Task: estimate the PBEsol result for PtMgBaO₃ in C2/m, monoclinic.
Answer: formation enthalpy -1.8 eV per atom

Task: estimate the HSE06 result for VGe₃S₈ in Immm, orthorhombic (remark: not the ground state; doubtful).
Answer: formation enthalpy -0.2 eV per atom

Q: What does PET-OMat-S (machine-learned potential) give for Cu₇Ir in Fm-3m, cubic?
A: The formation enthalpy is 0.0 eV per atom.

Q: What does r2SCAN give for GaCdAsS in R3m, rhombohedral?
A: The formation enthalpy is -0.6 eV per atom.